First-principles data

Calculations on Fm-3m TiN(100) on I-42d MgSiAs2(101), fit 2 with r²SCAN+rVV10 yield a shortest distance across of 2.20 Å and an interface dipole of -1.60 eV.

With r²SCAN+rVV10, we obtain for P6₃/mmc Ru(101̄1) deposited on I4₁/amd HfSiO₄(110) a shortest distance across of 2.05 Å and an interface dipole of 0.0748 eV.

With r²SCAN+rVV10, we obtain for Fm3̄m ZrN(100) deposited on Cmcm ZrSi₂(010) a shortest distance across of 2.83 Å and a contact potential of -3.32 eV.

With r²SCAN+rVV10, we obtain for P4₂/mnm MoO₂(100) deposited on Fm3̄m GeTe(111) a shortest distance across of 1.90 Å and an interface dipole of 1.15 eV.